DFT results

BaZrN$_2$ in R$\bar{3}$m, (10$\bar{1}$0) biaxial strain, ε = +0.8%; r²SCAN; E(ε) − E(0): 1.995 meV/atom; average in-plane stress (tensile positive): 2.672 GPa
Cs$_3$SO$_4$F in I4/mcm; SevenNet-0 (machine-learned potential); V/N: 22 Å^3/atom
Sr$_3$Sb$_2$O$_4$Te$_2$ in R$\bar{3}$m; r²SCAN+D3(BJ); average electron effective mass: 0.47 m_e
AsOF in P2$_1$, P1 before optimization; HSE06+D3(BJ); V/N: 17 Å^3/atom
Ir$_7$Ge$_2$Si$_2$ in P3m1; GGA-PBEsol; mean density of states in a window of roughly ±0.4 eV centred on E$_F$: 0.546 states/eV per atom
B$_3$Al$_4$As$_6$P in Imm2; HSE06 (remark: doubtful: it includes the strain energy of another functional's geometry); E$_{form}$: -0.2 eV/atom
V2Ir5Mn in Amm2; vdW-DF-cx; mean density of states in a window of roughly ±0.2 eV centred on E$_F$: 0.660 states/eV per atom; spin polarization around the Fermi energy: -26.59 %; highest spin magnetic moment among all atomic sites: 2.166 μ_B
TaMoSi$_2$C$_4$ in P3m1, under 2 GPa pressure; HSE06; mean density of states in a window of roughly ±0.2 eV centred on E$_F$: 0.284 states/eV per atom